First-principles data

We ran r²SCAN on LaMg3Ni in P2_1/m and found that its bulk elastic modulus is 46 GPa. We ran r²SCAN on K2BeSnF6 in P1 and found that its E(VB) − E(VB−1) is 1.82 eV. We ran r²SCAN on Y2RuAl4Ge2 in I4/mmm and found that its CIELAB lightness is 71, its color coordinate a* is 2, its yellowness (b*) is 1 and its CIELAB chroma C* is 3. We ran r2SCAN+U on Ti5O9 in P1 and found that its average Bader volume per Ti atom is 7.4 Å^3 and its average Bader volume per O atom is 12.6 Å^3. When Ca4Mg3 in P6/mmm is calculated with r²SCAN, the electronic density of states at the Fermi level N(EF) is 0.84 per eV per atom. When Na3Cd2PtO6 in C2/m is calculated with r²SCAN, the ΔHf is -1.30 eV atom⁻¹. We ran r²SCAN on AgHg6F12 in R-3 and found that its reflectance at 450 nm is 5 %, its reflectance at 550 nm is 3 %, its reflectance at 633 nm is 2 % and its reflectance at 650 nm is 2 %. When V5Al in Cmmm is calculated with r²SCAN, the ρλ product along the least favorable axis is 39.3 ×10⁻¹⁶ Ω m². When Ag2SF in Imma is calculated with r²SCAN, the electronic density of states at the Fermi level N(EF) is 0.38 per eV per atom. We ran r2SCAN+rVV10 on C7H14N4OS in P-1 and found that its m*h (30° off [11−1]) is 20 m_e. When CaMg2Au in Cmcm is calculated with r²SCAN (remark: metallic, and in good metals electrons carry most of the heat), the electronic thermal conductivity from the Wiedemann–Franz law at 300 K is 57 W/m·K, the Pugh's ratio B/G is 2.02, the longitudinal acoustic velocity is 3.94 km/s, the shear wave velocity is 2.15 km/s, the mean acoustic wave velocity is 2.40 km/s, the T_Debye is 248 K and the lower limit of lattice thermal conductivity is 0.55 W/m·K. We ran r²SCAN on Zn2GeF8 in C2/m and found that its E(VB) − E(VB−1) is 0.00 eV. We ran r2SCAN+rVV10 on GeHTe in P-1 and found that its Ge-site Vzz is -3.85 ×10²¹ V/m², its electric field gradient asymmetry η at the germanium nucleus is 0.62, its Ge NQCC (absolute value) is 18.3 MHz, its highest NQR transition frequency for Ge is 2.95 MHz, its H-site Vzz is 3.17 ×10²¹ V/m² and its electric field gradient asymmetry η at the hydrogen nucleus is 0.01. When Ba2Pt2Sn in C2/c is calculated with r²SCAN, the DOS at the Fermi level (SOC included) is 0.61 per eV per atom. We ran r²SCAN on ZrPd4Zn5 in P4/mmm and found that its bare Drude plasma energy is 5.14 eV, its unscreened plasma energy (minimum over polarisation directions) is 3.71 eV, its energy of the lowest-lying plasmon is 12.59 eV, its plasmonic figure of merit −ε′/ε″ at 633 nm is 0.84, its solar absorptance αs (opaque) is 32 % and its T_lum (film thickness 10 nm) is 40 %. When Mg16TaAl12 in R3m is calculated with r²SCAN, the volume is 19.2 Å3/atom. When Pt2ZnIn in I4/mmm is calculated with r²SCAN, the real part ε1 of the complex permittivity for 633 nm light is -3.6 and the imaginary relative permittivity (2nk) at 633 nm is 8.9. We ran r2SCAN+SOC on C5H9NO2 in P2_12_12_1 and found that its bandgap (r2SCAN, SOC included) is 5.10 eV. We ran r²SCAN on LiCa3OsO6 in R-3c and found that its TN is 117 K, its mean-field ordering temperature is 162 K, its θCW is -193 K, its energy span of the magnon dispersion is 30 meV, its highest magnon speed is 18 km/s and its spin-wave velocity along the slowest direction is 12 km/s. We ran r²SCAN on PdCu9Au2 in P4/mmm and found that its calculated Eg (with SOC) is 0.00 eV. When Ag2V3TeS6 in Amm2 is calculated with r2SCAN+SOC, the MCA constant is 0.11 MJ/m³ and the magnetocrystalline energy is 0.047 meV per magnetic atom. We ran r²SCAN on Ba2AgTeO6 in I4/m and found that its bulk elastic modulus is 108 GPa. When Mg2ZrRh3 in P-3m1 is calculated with r²SCAN, the interband contribution to ε2 at 0.5 eV is 29, the interband contribution to ε2 at 0.75 eV is 63, the interband contribution to ε2 at 1 eV is 42, the interband contribution to ε2 at 1.25 eV is 30, the interband contribution to ε2 at 1.5 eV is 24 and the interband contribution to ε2 at 2 eV is 17. We ran r²SCAN on Y2RhIrGe2 in Pmc21 and found that its mean Bader charge on yttrium atoms is 1.70 e, its mean Bader charge on rhodium atoms is -1.08 e, its mean Bader charge on iridium atoms is -1.49 e and its mean Bader charge on germanium atoms is -0.41 e.